Computed values

RPA@r2SCAN gives LiNiH3 (space group Pm-3m) an enthalpy of formation of -0.2 eV/atom.
DFT (PBEsol) predicts that monoclinic Pd4InGaAl4 (space group C2/m, monoclinic) has an enthalpy of formation of -0.7 eV/atom.
MACE-MPA-0 (machine-learned potential) gives BaSr3Sn4O12 (space group P4/mmm) an enthalpy of formation of -2.3 eV/atom.
HSE06 hybrid DFT gives orthorhombic SrAlGaSe4 (space group Ama2, orthorhombic) (remark: doubtful: it includes the strain energy of another functional's geometry) an enthalpy of formation of -1.3 eV/atom.
WC predicts that Cu2SnO2 (space group C2/c) (remark: doubtful: it includes the strain energy of another functional's geometry) has an enthalpy of formation of -0.8 eV/atom.
SCAN gives tetragonal Nb2MoZn (space group P4/mmm, tetragonal) (remark: doubtful: it includes the strain energy of another functional's geometry) an enthalpy of formation of -0.1 eV/atom.
r2SCAN meta-GGA predicts that cubic Ba3CaAu (space group Pm-3m, cubic) has an enthalpy of formation of -0.3 eV/atom.
RPA@r2SCAN predicts that L10 PtPd has an enthalpy of formation of 0.0 eV/atom.
HSE06 hybrid DFT predicts that orthorhombic Hf4Nb4ZnIn (space group Cmmm, orthorhombic) has an enthalpy of formation of -0.1 eV/atom.
SCAN+rVV10 gives Cd2Cu5O7 (space group R3m) (remark: doubtful: it includes the strain energy of another functional's geometry) an enthalpy of formation of -0.7 eV/atom.
r2SCAN-L gives TiPdGe (space group P-62m) an enthalpy of formation of -0.6 eV/atom.
MACE-MPA-0 (machine-learned potential) predicts that triclinic TlTeS (space group P1, triclinic) has an enthalpy of formation of -0.2 eV/atom.
r2SCAN meta-GGA gives Rb3MoO3F3 (space group R3) an enthalpy of formation of -2.7 eV/atom.
DFT-LDA gives cubic HfIrSn (space group F-43m, cubic) an enthalpy of formation of -0.7 eV/atom.
SCAN gives Pt2CuAl (space group I4/mmm) an enthalpy of formation of -0.9 eV/atom.
PET-OMat-S (machine-learned potential) gives tetragonal NiSn2 (space group I4/mcm, tetragonal) an enthalpy of formation of -0.1 eV/atom.